At the PBEsol level, monoclinic TiZr<sub>2</sub>Mg<sub>3</sub>N<sub>6</sub> (space group C2/m) shows an E<sub>f</sub> of -1.46 eV atom⁻¹.

At the r2SCAN level, orthorhombic CuMo<sub>3</sub> (space group Immm) shows an E<sub>f</sub> of 0.27 eV atom⁻¹.

At the PBEsol level, trigonal V<sub>2</sub>NbHfN<sub>4</sub> (space group P3m1) shows an E<sub>f</sub> of -1.32 eV atom⁻¹.

At the rev-vdW-DF2 level, tetragonal Ir<sub>3</sub>W<sub>2</sub>Nb (space group P4/mmm) (remark: doubtful: it includes the strain energy of another functional's geometry) shows an E<sub>f</sub> of -0.37 eV atom⁻¹.

According to HSE06, orthorhombic Al<sub>5</sub>W<sub>3</sub> (space group Pmmm) (remark: doubtful: it includes the strain energy of another functional's geometry) has an E<sub>f</sub> of 0.05 eV atom⁻¹.

At the LDA level, monoclinic CdKCs<sub>2</sub>F<sub>6</sub> (space group C2/m) (remark: doubtful: it includes the strain energy of another functional's geometry) shows an E<sub>f</sub> of -2.50 eV atom⁻¹.

According to HSE06, trigonal Ga<sub>2</sub>AgAu<sub>2</sub>Y (space group P-3m1) (remark: doubtful: it includes the strain energy of another functional's geometry) has an E<sub>f</sub> of -0.54 eV atom⁻¹.

At the revTPSS level, Ba2HgO3 (space group R-3m) (remark: doubtful: it includes the strain energy of another functional's geometry) shows an E<sub>f</sub> of -1.92 eV atom⁻¹.

According to SOGGA11, VMo5Al2 (space group P-4m2) has an E<sub>f</sub> of -0.28 eV atom⁻¹.

At the SevenNet-0 (machine-learned potential) level, monoclinic Al<sub>2</sub>ZnSeS<sub>3</sub> (space group Cm) shows an E<sub>f</sub> of -0.97 eV atom⁻¹.

At the TM level, tetragonal AuIrSc<sub>4</sub> (space group P4/mmm) shows an E<sub>f</sub> of -0.50 eV atom⁻¹.

At the MACE-MPA-0 (machine-learned potential) level, InTi<sub>2</sub>N MAX phase shows an E<sub>f</sub> of -1.12 eV atom⁻¹.

At the PET-OMAD-S (machine-learned potential) level, hexagonal PdSrSb (space group P6<sub>3</sub>/mmc) shows an E<sub>f</sub> of -0.89 eV atom⁻¹.

At the r2SCAN level, triclinic SnIn<sub>2</sub>Te<sub>5</sub> (space group P1) shows an E<sub>f</sub> of -0.27 eV atom⁻¹.

At the SevenNet-l3i5 (machine-learned potential) level, monoclinic In<sub>3</sub>MgBa<sub>2</sub> (space group Cm) shows an E<sub>f</sub> of -0.45 eV atom⁻¹.

At the MS-PBEl level, VB4 (space group Immm) shows an E<sub>f</sub> of -0.28 eV atom⁻¹.

At the MACE-MPA-0 (machine-learned potential) level, Sn2Pb3Si3 (space group Amm2) shows an E<sub>f</sub> of 0.30 eV atom⁻¹.

According to r2SCAN, InAl4P3As2 (space group R3m) has an E<sub>f</sub> of -0.62 eV atom⁻¹.

At the mBEEF level, tetragonal BiTl<sub>3</sub>Te<sub>4</sub> (space group I4/mmm) (remark: doubtful: it includes the strain energy of another functional's geometry) shows an E<sub>f</sub> of -0.21 eV atom⁻¹.

According to PET-OMAD-S (machine-learned potential), trigonal Zn<sub>5</sub>CdSe<sub>2</sub>Te<sub>4</sub> (space group P3m1) has an E<sub>f</sub> of -0.46 eV atom⁻¹.

According to r2SCAN+D3(BJ), monoclinic yttrium digermanate (space group C2/m) has an E<sub>f</sub> of -2.87 eV atom⁻¹.

At the PBEsol level, orthorhombic CoFe<sub>2</sub> (space group Cmmm) shows an E<sub>f</sub> of -0.03 eV atom⁻¹.

At the HSE06 level, trigonal B<sub>3</sub>P<sub>2</sub>Bi (space group P3m1) (remark: doubtful: it includes the strain energy of another functional's geometry) shows an E<sub>f</sub> of 0.18 eV atom⁻¹.

According to r2SCAN+rVV10, monoclinic Bi<sub>4</sub>Mg<sub>2</sub>SrBa<sub>2</sub> (space group C2/m) has an E<sub>f</sub> of -0.92 eV atom⁻¹.

According to optPBE-vdW, tetragonal Al<sub>2</sub>PtNi (space group P4/mmm) has an E<sub>f</sub> of -0.78 eV atom⁻¹.

At the r2SCAN level, orthorhombic Tl<sub>2</sub>BaS<sub>2</sub>Se<sub>2</sub> (space group Cccm) shows an E<sub>f</sub> of -0.92 eV atom⁻¹.

At the vdW-DF2 level, hexagonal WHfS<sub>2</sub>Te<sub>2</sub> (space group P-6m2) shows an E<sub>f</sub> of -0.75 eV atom⁻¹.

At the HSE06+D3(BJ) level, TiZrPtS6 (space group P3m1) shows an E<sub>f</sub> of -1.31 eV atom⁻¹.

According to LDA, Ga3AlAs4 (space group Pm) (remark: doubtful: it includes the strain energy of another functional's geometry) has an E<sub>f</sub> of -0.34 eV atom⁻¹.

At the optB88-vdW level, trigonal Al<sub>3</sub>GaAs<sub>4</sub> (space group P-3m1) (remark: doubtful: it includes the strain energy of another functional's geometry) shows an E<sub>f</sub> of -0.19 eV atom⁻¹.

At the HSE06 level, HfTaW4 (space group Cmmm) shows an E<sub>f</sub> of -0.01 eV atom⁻¹.

According to mBEEF, Ga2SbSe (space group R-3m) has an E<sub>f</sub> of -0.07 eV atom⁻¹.